Simulation summary

Formula & Space group & Theory & Result \\
\hline
Sc4Zr5 intermetallic & I4/mmm & r²SCAN & plasma frequency 2.96 eV; rms Fermi velocity 2.44 ×10⁵ m/s; resistivity times mean free path 14.9 ×10⁻¹⁶ Ω m²; lowest plasma frequency 2.89 eV; highest plasma frequency 2.99 eV; resistivity times mean free path along best axis 14.2 ×10⁻¹⁶ Ω m² \\
BaAgRhCl6 (barium silver rhodium chloride) & P312 & r2SCAN+rVV10 & electron mass (in the ab plane) 3.4 m_e; electron mass (along c) 3.3 m_e \\
SrMg2In3 intermetallic & P63/mmc & r²SCAN & field gradient Vzz (Sr) -0.54 ×10²¹ V/m²; field gradient's asymmetry (Sr) 0.00; quadrupole coupling size (Sr) 4.00 MHz; highest NQR line (Sr) 0.667 MHz; field gradient Vzz (Mg) 0.97 ×10²¹ V/m²; field gradient's asymmetry (Mg) 0.00 \\
Ra2LuNpO6 (radium lutetium neptunium oxide) & Fm-3m & r2SCAN shifted to the HSE06 gap & onset of direct absorption at 10 per μm 5.34 eV; direct absorption at 589 nm 0.00 per μm; efficiency of an ideal solar cell 0.5 μm thick by direct absorption 1.1 % \\
BiInRuO6 (bismuth indium ruthenium oxide) & P-31c & r²SCAN & elastic constant (C11) 232 GPa; elastic constant (C12) 101 GPa; elastic constant (C13) 76.0 GPa; elastic constant (C33) 118 GPa; elastic constant (C44) 78.2 GPa; elastic constant (C15) 10.0 GPa \\
Ca2MgMnSe4 (calcium magnesium manganese selenide) & P2/m & r²SCAN & hole mass (along b) 0.56 m_e; hole mass (at 10° from [101]) 2.9 m_e; hole mass (at 10° from [10−1]) 7.4 m_e \\
SmMoO4F & P21/c & r²SCAN & elastic constant (C11) 130 GPa; elastic constant (C12) 66.3 GPa; elastic constant (C13) 60.4 GPa; elastic constant (C22) 134 GPa; elastic constant (C23) 51.9 GPa; elastic constant (C33) 147 GPa \\
KBeInCl4 (potassium beryllium indium chloride) & P21/m & r2SCAN+rVV10 & elastic constant (C11) 30.7 GPa; elastic constant (C12) 7.2 GPa; elastic constant (C13) 11.2 GPa; elastic constant (C22) 39.5 GPa; elastic constant (C23) 10.2 GPa; elastic constant (C33) 32.7 GPa \\
MgV6O5F19 & P1 & r2SCAN+U+rVV10 & field gradient Vzz (Mg) -1.15 ×10²¹ V/m²; field gradient's asymmetry (Mg) 0.66; quadrupole coupling size (Mg) 5.56 MHz; highest NQR line (Mg) 1.56 MHz \\
Rb2AlF5 (rubidium aluminum fluoride) & P4/mmm & r2SCAN shifted to the HSE06 gap & onset of direct absorption at 1 per μm 8.78 eV; calculated onset above band gap 0.46 eV; onset of direct absorption at 10 per μm 11.37 eV; direct absorption at 589 nm 0.00 per μm; efficiency of an ideal solar cell 0.5 μm thick by direct absorption 0.0 % \\
YFeNi4 intermetallic & Cmmm & r²SCAN & nearest neighbours (Fe–Ni) 2.40 Å; nearest neighbours (Y–Ni) 2.78 Å \\
Ti4NbS8 (titanium niobium sulfide) & R-3m & HSE & calculated band gap 0.00 eV \\
Mo5Ge3C & P63/mcm & r²SCAN & elastic constant (C11) 369 GPa; elastic constant (C12) 181 GPa; elastic constant (C13) 148 GPa; elastic constant (C33) 349 GPa; elastic constant (C44) 97.2 GPa \\
SnN2I2 & C2/m & r2SCAN+rVV10 shifted to the HSE06 gap & refractive index at long wavelengths 2.28; electronic permittivity 5.19; refractive index at 589 nm 2.48; birefringence at long wavelengths 0.131; birefringence at 589 nm 0.180; Abbe number 7.6 \\
Li3MnPtO6 (lithium manganese platinum oxide) & C2 & r²SCAN & calculated least direct gap 0.27 eV; calculated band gap with spin-orbit coupling 0.00 eV \\
PuTe3 (plutonium telluride) & Cmcm & r2SCAN+rVV10 & elastic constant (C11) 102 GPa; elastic constant (C12) 12.9 GPa; elastic constant (C13) 67.8 GPa; elastic constant (C22) 54.0 GPa; elastic constant (C23) 13.9 GPa; elastic constant (C33) 103 GPa \\